Computed values

compound & case & theory & remark & initial-state Ga 1s core-level binding energy shift relative to the Ga average in the defect-free film [eV] & Ga 1s BE shift (initial state only, same atom, defective minus pristine) [eV] \\
\hline
amorphous indium gallium oxide with an atomic In:Ga ratio of 1:5 & Ga atom (bonded to 4 O; 2.63 Å from the defect) at interstitial H (charge -1; as a hydroxyl; nearest metals Ga at 2.6 Å, Ga at 2.6 Å, In at 2.8 Å, Ga at 3.1 Å and Ga at 3.1 Å) & r²SCAN & not checked against measurements; a learned potential made the glass; metals trap two of the electrons, and in HSE06 such forms are almost never as stable as charge +1; without the cell's charged background, about 0.2 eV higher per unit of positive charge; with the core hole its sign may differ & 0.27 & 0.26 \\
amorphous Ga2O3 & Ga atom (with a share of the trapped electrons; neighbours O at 1.87, 2.00, 2.02 and 2.16 Å; nearest metal Ga at 2.40 Å; 3.44 Å from the defect) at interstitial H (charge -1; as a hydroxyl; nearest metals Ga at 2.5 Å, Ga at 2.5 Å, Ga at 2.6 Å, Ga at 2.7 Å and Ga at 2.7 Å) & r²SCAN & not checked against measurements; a learned potential made the glass; metals trap two of the electrons, and in HSE06 such forms are almost never as stable as charge +1; includes a lasting rearrangement of the glass; without the cell's charged background, about 0.2 eV higher per unit of positive charge; with the core hole its sign may differ & -0.14 & -0.02 \\
In-Ga-Zn oxide (amorphous, 1:4:1 metal atomic ratio) & Ga atom (bonded to 4 O; to 5 O without the defect; 3.68 Å from the defect) at interstitial H (charge -1; as H on metal; nearest metals Ga at 1.6 Å, Ga at 2.9 Å, Ga at 3.1 Å, In at 3.2 Å and In at 3.2 Å) & r²SCAN & not checked against measurements; a learned potential made the glass; usually not the lowest form at this charge; includes a lasting rearrangement of the glass; without the cell's charged background, about 0.2 eV higher per unit of positive charge; with the core hole its sign may differ & 0.16 & -0.07 \\
amorphous Ga-Zn oxide (Ga:Zn = 5:1) & Ga atom (bonded to 4 O; 3.66 Å from the defect) at an O vacancy holding one H (charge -1; as H on metal; the missing O was bonded to 2 Ga and 1 Zn; nearest metals Ga at 1.2 Å, Ga at 1.8 Å, Zn at 2.5 Å, Ga at 3.3 Å and Ga at 3.3 Å) & r²SCAN & not checked against measurements; a learned potential made the glass; metals trap two of the electrons, and in HSE06 such forms are almost never as stable as charge +1; without the cell's charged background, about 0.2 eV higher per unit of positive charge; with the core hole its sign may differ & 0.05 & -0.15 \\
amorphous InGaZnO4 & Ga atom (bonded to 4 O; 3.00 Å from the defect) at interstitial H (charge +1; as a hydroxyl; nearest metals Ga at 2.4 Å, Zn at 2.5 Å, Zn at 2.7 Å, Zn at 2.8 Å and Ga at 3.0 Å) & r²SCAN & not checked against measurements; a learned potential made the glass; without the cell's charged background, about 0.2 eV higher per unit of positive charge; with the core hole its sign may differ & 0.04 & 0.10 \\
In-Ga-Zn oxide (amorphous, 1:1:2 metal atomic ratio) & Ga atom (bonded to 4 O; 3.72 Å from the defect) at an O vacancy holding one H (charge -1; as H on metal; the missing O was bonded to 1 In, 1 Ga and 2 Zn; nearest metals Zn at 1.9 Å, Zn at 1.9 Å, In at 2.5 Å, Ga at 2.9 Å and In at 3.4 Å) & r²SCAN & not checked against measurements; a learned potential made the glass; it may ionize in a larger cell; metals trap two of the electrons, and in HSE06 such forms are almost never as stable as charge +1; includes a lasting rearrangement of the glass; without the cell's charged background, about 0.2 eV higher per unit of positive charge; with the core hole its sign may differ & 0.00 & 0.09 \\
amorphous gallium zinc oxide with an atomic Ga:Zn ratio of 1:1 & Ga atom (bonded to 4 O; 3.66 Å from the defect) at an O vacancy holding one H (charge +1; as H on metal; the missing O was bonded to 1 Ga and 3 Zn; nearest metals Zn at 1.7 Å, Zn at 1.8 Å, Zn at 2.6 Å, Ga at 3.2 Å and Ga at 3.2 Å) & r²SCAN & not checked against measurements; a learned potential made the glass; includes a lasting rearrangement of the glass; without the cell's charged background, about 0.2 eV higher per unit of positive charge; with the core hole its sign may differ & 0.42 & 0.29 \\
amorphous indium gallium oxide with an atomic In:Ga ratio of 2:1 & Ga atom (bonded to 4 O; 3.80 Å from the defect) at interstitial H (charge +1; as a hydroxyl; nearest metals Ga at 2.4 Å, In at 2.7 Å, Ga at 2.8 Å, Ga at 3.0 Å and In at 3.2 Å) & r²SCAN & not checked against measurements; a learned potential made the glass; without the cell's charged background, about 0.2 eV higher per unit of positive charge; with the core hole its sign may differ & 0.07 & -0.02 \\